Calculated properties

* Si (Fd-3m), interstitial Cu at the Lomer edge dislocation, Burgers vector 1/2⟨110⟩, line along ⟨110⟩, glide plane (001), core structure: 5/7 ring, one defect per 15.4 Å of line: r2SCAN (remark: this method missed its lab check; the crystal between the cell's cores is strongly sheared) binding energy to the dislocation in charge state +1 (positive = attractive) 0.29 eV, binding energy to the dislocation in charge state 0 (positive = attractive) 0.55 eV, binding energy to the dislocation in charge state -1 (positive = attractive) 0.87 eV